- Mg3Hg2Se5 (space group I-4m2): LAK hole mass (harmonic mean over directions) 0.455 m_e
- CdI2-type NiO2: rVV10+SOC calculated band gap 0.81 eV
- NiSe2 (space group R-3m), on the lattice of NiS2: optB88-vdW density of states within about 0.2 eV of the Fermi level 0.606 states/eV per atom, mean Fermi velocity 4.186 10⁵ m/s
- AuZn2Sn (space group P4/mmm): hybrid DFT (HSE06) (remark: doubtful: it includes the strain energy of another functional's geometry) formation energy 0.03 eV per atom
- V3IrN (space group #221), using the Fe3IrN cell parameters: DFT (r2SCAN) density of states within about 0.2 eV of the Fermi level 0.708 states/eV per atom
- Hf4Co2NiPt (space group Pm), at 20 GPa: OFR2 density of states within about 0.2 eV of the Fermi level 0.638 states/eV per atom
- Zn2SnHfO6 (space group R3): vdW-DF formation energy -2.20 eV per atom
- NiPtAg4Cu10 (space group #6): EAM (force field) volume 13.5 Å³ per atom
- VAu4 (space group #12), applied [010]–[100] shear of +1.2%: PBEsol+DMFT largest lasting moment of a d shell in the paramagnet 2.778 μB, largest instantaneous moment of a d shell 3.097 μB
- Ni3P2 (space group #115), +3% axial strain in the [100] direction: DFT-PBEsol density of states within about 0.2 eV of the Fermi level 0.722 states/eV per atom, energy relative to the unstrained cell 1.975 meV/atom, uniaxial stress, positive in tension 1.460 GPa
- Ag3Cd2SbO6 (space group #12): MACE-MPA-0 (machine-learned potential) bulk modulus 88 GPa
- Cr6Al2GaB6 (space group C2/m), +3% biaxial strain in the (100) plane: OFR2 density of states within about 0.4 eV of the Fermi level 0.648 states/eV per atom
- Mn2NiZnC (space group #123): SCAN (remark: doubtful) volume 11.7 Å³ per atom
- CoPdB2 (space group #14), +2% strain along the [010] axis, no transverse cell relaxation: DFT-PBEsol mean distance to the nearest neighbour 1.978 Å, shortest distance from B to its first shell of neighbours 1.728 Å, longest distance from B to its first shell of neighbours 1.827 Å
- Ti5Pb (space group Cmmm): MACE-MPA-0 (machine-learned potential) (remark: doubtful: it relaxed to a cell whose proportions differ from the given one's by over 8%) bulk modulus 110 GPa
- YScCO (space group #186): hybrid DFT (HSE06) calculated band gap 2.20 eV